Calculated properties

H_i at the Si3N4/GaN interface for both polarities of GaN, defect 2.3 Å deep in GaN from interface 1, gallium face (0001) in contact with Si3N4, attached to 1 N when its charge is +1 and 2 Ga when it is -1 | DFT (r2SCAN) (remark: one site in one model; a metastable level in HSE06; the same calculation in HSE06 missed its lab check) | thermodynamic charge transition level ε(0/-1) referenced to the GaN valence band maximum: 1.36 eV